ωB97M-V//ωB97X-D3(BJ) gives gaseous CoHCl2 (name: dichlorohydridocobalt) a Co 3d weight in the hole orbital created by vertical ionization of 79 %, a Cl 3p weight in the hole orbital created by vertical ionization of 18 % and a root-mean-square radius of the orbital emptied on vertical ionisation of 1.2 Å.
ωB97M-V//ωB97X-D3(BJ) predicts that gaseous CoCl2(C2H4) (name: dichloro(ethylene)cobalt) has a Co 3d weight in the hole orbital created by vertical ionization of 81 %, a Cl 3p weight in the hole orbital created by vertical ionization of 15 % and a root-mean-square radius of the orbital emptied on vertical ionisation of 1.2 Å.